First-principles data

r²SCAN+rVV10 gives P4mm BaTiO3(110) on I-42d CuGaSe2(110) an interfacial work of separation of 1.06 J/m^2, a shortest film–substrate distance of 1.89 Å and an interface dipole of -1.50 eV. r²SCAN+rVV10 predicts that a film of AlB2-type YSi2(11-20) on orthorhombic PtSi(101), coincidence cell 2 has an interfacial work of separation of 2.26 J/m^2, a shortest film–substrate distance of 2.32 Å and a ΔΦ (YSi2 relative to PtSi) of -1.24 eV. r²SCAN+rVV10 gives Sn(100) on Ga2O3(100) (β-gallia structure) (remark: this method failed a lab check: a work of adhesion's change between two substrates) an interfacial work of separation of 0.410 J/m^2, a W_ad (capped at 2γ_metal) of 0.414 J/m^2 and a wetting angle of 108 °. r²SCAN+rVV10 gives P21/c La2Si2O7(011) on Pnma NdRhO3(100) an interfacial work of separation of 1.10 J/m^2, a shortest film–substrate distance of 2.38 Å and an interface dipole of -0.831 eV.